DFT results

Compound  Symmetry  System  Functional  Remark  net magnetization [μB per atom]
CsVSe2  C2/c  (100) surface, 10.5 Å film  DFT-HSE06  -  0.50
L12 trinickel aluminide  -  (311)-oriented surface, 4.2 Å film  DFT-r2SCAN  -  0.25
Ba2FeBiO6  Fm-3m  -  DFT-PBEsol  not the ground state  0.30
orthorhombic CoNi3 intermetallic  Imm2, #44  (100)-oriented surface, 3.7 Å film  DFT-r2SCAN  -  1.17
hexagonal VFeSb (vanadium iron antimonide)  P63/mmc, #194  -  r2SCAN+rVV10  -  0.79
monoclinic Fe4NiGa2 intermetallic  C2/m, #12  -  SOGGA11  -  1.15
tetragonal Ir4Co intermetallic  I4/m, #87  (110)-oriented surface, 12.6 Å film  DFT (LDA)  -  0.21
Pt4NiCu5  -  (100) film, about 13 Å thick (on the ordered crystal's own axes), with Ag for the outermost Cu  DFT-HSE06  -  0.18